First-principles data

Formula	Symmetry	Case	Theory	Remark	Result
rhombohedral BaTiO3	R3m	Zr on Ba's site, with the pure elements as reservoirs	HSE	a hybrid suits this metal reservoir poorly; not checked against measurements	formation energy with Fermi level in mid gap -1.21 eV; most stable charge with Fermi level in mid gap 2 e; formation energy with Fermi level at valence band top (charge +2) -5.37 eV
interstitial Si near the interface of SiO2 on Si(001) (model 3)	-	1.0 Å into the amorphous SiO2 from interface 1, bonded to 3 O at charge +2, bonded to 1 H + 3 Si at charge 0	TASK	one site in one model; includes a wider rearrangement of the stack; the defect moves or rebonds away from this site; the same calculation in HSE06 missed its lab check	effective correlation energy U (charge +1) -0.53 eV
•Ga≡As3 defect near the Al2O3/In0.5Ga0.5As(110) interface	-	1.2 Å into the In0.5Ga0.5As from interface 1, the upper (110) face of In0.5Ga0.5As against Al2O3, total charge 0, reaction: Ga-H + H′2 → Ga-H′ + HH′	r²SCAN	one path at one site in one model; not checked against measurements	forward barrier 0.70 eV; reverse barrier 1.18 eV; reaction energy (final less initial state) -0.48 eV
β-ZrF4(-111) slab	-	reaction Zr* + F* + H2(g) → ZrH* + HF(g) at a top Zr atom (originally bonded to 6 F), surface unit cell of 1.80 nm²	HSE06-D3(BJ)//r2SCAN+rVV10	not checked against measurements	reaction energy of the ligand's uptake 2.12 eV
Ta2AlC	P63/mmc	La migration by the vacancy mechanism, on Al's site, paired with a vacancy of Al	r²SCAN	-	magnetic moment of La (at the transition state) 0 μB; relaxation volume (at the transition state) 14.3 Å³; shortest La-Ta distance (at the transition state) 2.75 Å; shortest La-Al distance (at the transition state) 3.06 Å
monoclinic ZrO2	P21/c	Ge on Zr's site next to Y on Zr's site, charge 0, spin 1/2, about C1 symmetry, nucleus: O with 3 Zr at 2.05 to 2.17 Å, 2.74 Å from the atom with the most spin	PBEsol on HSE06 geometries	a lower, rearranged state exists	isotropic ¹⁷O hyperfine coupling a -2.19 MHz; axial ¹⁷O hyperfine coupling b (A∥ = a + 2b) -4.60 MHz; quadrupole coupling eQVzz/h of ¹⁷O -0.48 MHz; net spin on the atom (in its Voronoi cell) 0.028 electrons
NiSi	Pnma, No. 62	additional atom of cobalt, kick-out configuration on an Ni site	r²SCAN	-	Bader charge of Co -0.68 e; magnetic moment of Co 0 μB; relaxation volume 12.0 Å³; shortest Co-Si distance 2.22 Å; shortest Co-Ni distance 2.32 Å
a 5-atom Nb cluster on β-Si3N4(10-10) with 4.5 NH2 and 4.5 NH per nm²	-	-	r2SCAN+rVV10	this method missed its lab check; reactions weren't searched for, so a lower one may exist	energy of a form that breaks surface bonds, relative to the lowest intact form -2.00 eV
C diffusion along the coincidence interface of Rh(111) with two sheets of graphene	-	13:16 surface unit cell match, twist angle 13.9°, graphene strain -1.6% and -1.6%	RPBE+D4	the same calculation in r2SCAN missed its lab check; an idealized interface; its electronic state is unsure; its dispersion energy is unsure	energy of the substitutional C above the most stable state of C there 1.09 eV; energy of the interstitial C above the most stable state of C there 0.00 eV
Si2H6(ads) → 2 SiH3(ads) on NbSi2(10-12) (Si-terminated) with a preadsorbed Si coverage of 13.7 nm⁻²	-	1.53 nm² surface supercell	r2SCAN+rVV10//rev-vdW-DF2	the same calculation in rev-vdW-DF2 missed its lab check on clean surfaces' barriers; the layer has a lower arrangement that the search missed; it binds differently on the clean surface; the clean surface's value is doubtful	energy of the transition state less that on the clean surface, both relative to the gas 1.27 eV
pristine Cu(100)	-	Cl atom (in Cl3Si; bonded to Si, and to Cu of the surface; one of 2 alike) of reacted SiCl4 (split into Cl3Si (on Cu) and Cl (on Cu)), surface coverage 0.99 nm⁻²	r2SCAN ΔSCF on r2SCAN+rVV10 geometries	its lab check passed, but had no case like this; other products may be lower	core-level Cl 2p3/2 binding energy (from the Fermi level, calibrated to one measured line) 199.25 eV
carbon-doped c-BN (F-43m) (C on 6.25% of N sites, 5.3×10²¹ C atoms per cm³)	-	neutral dopants in a periodic supercell, undoped r2SCAN lattice parameters, without SOC	TASK on r2SCAN geometries	not checked against measurements; the mass is rough, as the band is strongly mixed	band velocity relative to the undoped band's (corrected for the array's band folding, at the Fermi surface) 0.97
amorphous Ga-Zn oxide (Ga:Zn = 1:2)	-	Zn atom (bonded to 4 O; 3.65 Å from the defect) at interstitial H (charge +1; as a hydroxyl; nearest metals Zn at 2.3 Å, Zn at 2.4 Å, Ga at 2.5 Å, Zn at 2.5 Å and Zn at 2.5 Å)	r²SCAN	not checked against measurements; a learned potential made the glass; without the cell's charged background, about 0.2 eV higher per unit of positive charge; with the core hole its sign may differ	initial-state Zn 1s binding-energy shift (relative to its element's mean in the defect-free film) 0.39 eV; initial-state Zn 1s binding-energy shift (relative to the same atom without the defect) 0.09 eV
α-Al2O3	-	substitutional As on the O site, spin-polarized, total moment 0 μB at charge state +1 and 1 μB at charge state 0	DD-r2SCAN	a lower electronic state was found; such values missed their lab check	relaxation energy (charge +1, from the geometry of charge 0) 1.82 eV; relaxation energy (charge 0, from the geometry of charge +1) 2.74 eV
reaction Mo(N(CH3)2)4* → Mo(CH3NCH2)(N(CH3)2)3* + H* on Si-terminated tetragonal MoSi2(112) precovered with 19.4 Mo per nm²	-	1.65 nm² surface supercell	harmonic transition-state theory on RPBE//rev-vdW-DF2	may be too fast, as any rise to the separated fragments isn't counted	log10 of the forward rate constant in s⁻¹ (200 °C) 8.9; log10 of the forward rate constant in s⁻¹ (300 °C) 9.6; log10 of the forward rate constant in s⁻¹ (400 °C) 10.1; log10 of the reaction probability per collision from the gas (300 °C) 0.0
free-standing HfO2 slab (parent phase: monoclinic P21/c, orientation: (001), cation layers: 6)	-	dopants in the middle layers: 1 Ce for Hf in a bare 2×1 cell of 53 Å²	r2SCAN+rVV10	not checked against measurements; the k-mesh can miss a band edge	ionisation energy (mean of both faces) 7.41 eV; electron affinity (mean of both faces) 5.45 eV; calculated band gap (counting any surface states) 1.96 eV